{"compound": "ordered Cs0.2K0.8Br", "space_group": "Immm, No. 71", "method": "r2SCAN meta-GGA", "calculated band gap [eV]": 4.9}
{"compound": "silver barium indium oxide (AgBa2InO4)", "space_group": "P4/mmm, No. 123", "method": "r2SCAN+rVV10", "calculated band gap [eV]": 1.7}
{"compound": "Yb3Hf2O7", "space_group": "Cmc21", "method": "HSE06 hybrid DFT", "calculated band gap [eV]": 2.2}
{"compound": "K3VO4 (potassium orthovanadate)", "space_group": "Pmn21, No. 31", "method": "HSE06 hybrid DFT", "calculated band gap [eV]": 5.5}
{"compound": "K3LiSiO4", "space_group": "C2", "method": "r2SCAN meta-GGA", "calculated band gap [eV]": 4.1}
{"compound": "cesium molybdenum chloride (CsMoCl3)", "space_group": "Cmcm, No. 63", "method": "r2SCAN+U+rVV10", "calculated band gap [eV]": 2.2}
{"compound": "LuAlWO6", "space_group": "P312", "method": "HSE06 hybrid DFT", "calculated band gap [eV]": 4.6}
{"compound": "lithium aluminum phosphide (Li3AlP2)", "space_group": "Ibam, No. 72", "method": "r2SCAN meta-GGA", "calculated band gap [eV]": 1.9, "experiment": "Li3AlP2 (orthorhombic, Cmce): band gap = 2.75 eV (approximate value)"}